First-principles data

rhombohedral Ba<sub>2</sub>Pd<sub>6</sub>CuP in R-3m
functional: HSEsol
average DOS within approximately ±0.2 eV of the Fermi level: 0.150 states/eV per atom

orthorhombic Pt<sub>4</sub>Pd<sub>3</sub> in Immm, (100) facet, t<sub>film</sub> = 6.9 Å
functional: r2SCAN meta-GGA
average DOS within approximately ±0.2 eV of the Fermi level: 1.671 states/eV per atom

tetragonal YHfIr<sub>2</sub> in P4/mmm, (110) facet, t<sub>film</sub> = 4.5 Å
functional: DFT (PBEsol)
average DOS within approximately ±0.2 eV of the Fermi level: 0.562 states/eV per atom

tetragonal Ti<sub>5</sub>Se<sub>4</sub> in I4/m, (110) facet, t<sub>film</sub> = 13.6 Å
functional: r2SCAN+SOC
average DOS within approximately ±0.2 eV of the Fermi level: 0.667 states/eV per atom

orthorhombic copper germanium selenide, (010) facet, t<sub>film</sub> = 11.7 Å
functional: DFT-LDA
average DOS within approximately ±0.2 eV of the Fermi level: 0.118 states/eV per atom

CoPt<sub>2</sub>O<sub>6</sub>, (10-10)-oriented film, ≈13-Å-thick layer with the outermost O substituted by Se, indices in the ordered crystal's lattice basis
functional: HSE06 hybrid DFT
average DOS within approximately ±0.2 eV of the Fermi level: 0.127 states/eV per atom
degree of spin polarisation around E<sub>F</sub>: -43.80 %
maximum atom-resolved spin moment: 3.121 μ_B

triclinic Au<sub>3</sub>Ge<sub>2</sub> in P-1, (110) facet, t<sub>film</sub> = 8.9 Å
functional: DFT (PBEsol)
remark: doubtful
average DOS within approximately ±0.2 eV of the Fermi level: 0.360 states/eV per atom

TaNb2W2Mo, (100) film, about 10 Å thick (on the ordered crystal's own axes)
functional: DFT (PBEsol)
average DOS within approximately ±0.2 eV of the Fermi level: 1.267 states/eV per atom